{"compound": "undercoordinated Si site (three C neighbors, one dangling bond) to which H has been added near the boundary between SiO₂ and the polar planes of 4H-SiC", "system": "0.8 Å into the 4H-SiC from interface 1, the Si face, (0001), of 4H-SiC against SiO2", "method": "r²SCAN", "remark": "one site in one model; a lower structure may be missing; the same calculation in HSE06 missed its lab check", "binding energy (positive if bound) relative to interstitial H 7.0 Å into the 4H-SiC (Fermi level at the VBM of 4H-SiC) [eV]": 1.03, "binding energy (positive if bound) relative to interstitial H 7.0 Å into the 4H-SiC (Fermi level at mid-gap of 4H-SiC) [eV]": 3.60, "binding energy (positive if bound) relative to interstitial H 7.0 Å into the 4H-SiC (Fermi level at the CBM of 4H-SiC) [eV]": 2.48}